With LAK on r2SCAN geometries, we obtain for an In atom (bonded to 4 O; 3.04 Å from the defect) at interstitial H (charge +1; as a hydroxyl; nearest metals Ga at 2.6 Å, Zn at 2.7 Å, In at 2.7 Å, In at 3.0 Å and In at 3.0 Å) in a-InGaZnO$_4$ obtained at a quenching rate of 270 K ps⁻¹ (remark: such values missed their lab check, which had only other elements; a learned potential made the glass; includes a lasting rearrangement of the glass; the sign means little, as η is near 1) a quadrupole coupling C_Q of ¹¹⁵In of 127 MHz.
Calculations on an In atom (bonded to 5 O at 2.12 to 2.23 Å) in In$_2$O$_3$ (amorphous) (undefected host, quenched structure no. 2) with HSE06 on r2SCAN geometries (remark: such values missed their lab check, which had only other elements; a learned potential made the glass; the sign means little, as η is near 1) yield a quadrupole coupling C_Q of ¹¹⁵In of 150 MHz.